Calculated properties

Within ωB97M-V//ωB97X-D3(BJ), the gas-phase dissociative electron attachment e⁻ + Rh(CO)4 → Rh(CO)3⁻ + CO (remark: not checked against measurements) is found to have an E_th (thermochemical, 0 K) of -1.33 eV. Within ωB97M-V//ωB97X-D3(BJ), the gas-phase ion-pair formation e⁻ + SiClBr2 → SiBr2⁺ + Cl⁻ + e⁻ (remark: not checked against measurements) is found to have an E_th (thermochemical, 0 K) of 8.44 eV. Within ωB97M-V//ωB97X-D3(BJ), the gas-phase dissociative electron attachment e⁻ + Hhfac → CF3CCHC(O)CF3⁻ + OH (parent molecule: hexafluoroacetylacetone (enol)) (remark: not checked against measurements) is found to have an E_th (thermochemical, 0 K) of 2.11 eV. Within ωB97M-V//ωB97X-D3(BJ), the gas-phase dissociative ionization e⁻ + B(OEt)3 → B(OEt)2⁺ + OEt + 2 e⁻ (remark: not checked against measurements; a structure keeps a stray imaginary mode) is found to have an E_th (thermochemical, 0 K) of 11.36 eV.